First-principles data

α-cristobalite SiO2(101) surface with 4.9 single silanol groups/nm², reaction O-H* + SiH2Me2 → O-SiHMe2* + H2 (first ligand exchange), lateral cell size 1.63 nm² by rev-vdW-DF2//r²SCAN+rVV10 (remark: not checked against measurements) => energy change on reactant adsorption (adsorbed minus separated) -0.37 eV, E(separated products) − E(separated reactants) -1.16 eV, relative energy of the adsorbed product state before desorption (separated reactants = 0) -1.21 eV, desorption energy of the gas-phase product 0.05 eV